DFT results

Formula, Symmetry, System, Method, Remark, Result
Al6C3N2, R-3m, "Br_C defect (4-fold site), 1 of 9 replaced", TM, -, substitution energy 2.51 eV
Fe11Co5, P4/mmm, "neutral Co vacancy (site 2 of 3), 32-atom cell", DFT (LDA), -, DOS within ~0.4 eV of E_F 0.847 states/eV per atom; spin polarization near E_F -22.58 %; total magnetization of the cell 70.8 Bohr magnetons; largest atomic spin magnetic moment 2.593 Bohr magnetons
scheelite-type CaMoO4, I41/a, "(001) surface, 5.7 Å film", HSE06@PBE, -, electron affinity χ 3.01 eV
intermetallic CaZrIr2, P4/mmm, "V_Ca^× defect, periodic cell with 32 atoms", DFT (PBEsol), -, DOS within ~0.4 eV of E_F 0.390 states/eV per atom
RbSeS2, P1, -, DFT (r2SCAN), doubtful: it relaxed to a cell whose proportions differ from the given one's by over 8%, atomic volume 31.8 Å³/atom
Mn2IrCo2AuAl2, P-4m2, -, TASK, -, DOS within ~0.4 eV of E_F 0.335 states/eV per atom; spin polarization near E_F 4.56 %; largest atomic spin magnetic moment 3.849 Bohr magnetons
D019 WIr3, -, "Co_W defect, 1 of 6 replaced", hybrid DFT (HSE06), -, substitution energy 0.87 eV
hafnium zirconium tantalum sulfide HfZrTaS6, Cm, "2D sheet, thickness of 2 layers", rev-vdW-DF2, doubtful, vacuum work function 5.48 eV
GeSi3C3Sn, P1, "P_C defect (site 6 of 6), 1 of 12 replaced", PET-MAD-S 1.6 (machine-learned potential), -, substitution energy -0.12 eV
Nb10Ga3Sn3, P1, "neutral Ga vacancy (next to 2 Ga and 8 Nb), 32-atom cell, from the pure elements", DFT (r2SCAN), -, formation energy E_f 3.30 eV
intermetallic Ta8Ni, I4/mmm, -, EAM (force field), -, bulk modulus 170 GPa
intermetallic MgTiZn2, Fm-3m, "(110) face, thickness t = 8.9 Å", HSE12, -, vacuum work function 4.30 eV
ordered Cu5Hg2Al0.5Ga0.5, Cmmm, -, PET-OMAD-S (machine-learned potential), -, atomic volume 13.9 Å³/atom
Hf2ZrS4Se2, P1, "Sb substituting for Zr, 1 in 4", rVV10, -, substitution energy 4.38 eV
barium indium tin hydride BaInSnH, P3m1, -, DFT (r2SCAN), -, unit-cell parameter a 4.769 Å; c-axis lattice parameter 5.461 Å
intermetallic YNi2Ga, P63/mmc, -, DFT (PBEsol), -, bulk modulus 104 GPa
MgHf2Ni4Al, P-3m1, "(10-10) surface, 3.6 Å film", DFT (PBEsol), -, DOS within ~0.2 eV of E_F 0.756 states/eV per atom
intermetallic Rh4Ni, R-3m, -, WC, -, DOS within ~0.2 eV of E_F 1.448 states/eV per atom; spin polarization near E_F -13.13 %; largest atomic spin magnetic moment 0.545 Bohr magnetons
intermetallic VCoNi, Imm2, -, DFT (LDA), doubtful: it includes the strain energy of another functional's geometry, ΔE_mix vs. Immm VNi2 and Immm VCo2 -4.748 meV atom⁻¹
Pt2Al3, P-3m1, "Hf substituting for Al (6-fold site), 1 in 18", r2SCAN+SOC, doubtful: it includes the strain energy of another functional's geometry, substitution energy 0.85 eV
NbV4Mn5, P4/mmm, -, SevenNet-l3i5 (machine-learned potential), -, enthalpy of formation -0.28 eV/atom
MgRh2Zn3, P21/m, "(010) surface, 6.0 Å film", DFT (PBEsol), -, DOS within ~0.2 eV of E_F 0.430 states/eV per atom
CaWO4, P2/c, "(010) surface, 11.5 Å film", revTPSS, -, theoretical band gap E_g 3.86 eV
NbWSSe3, Pmn21, "2D sheet, 1-layer", rVV10, -, DOS within ~0.2 eV of E_F 0.493 states/eV per atom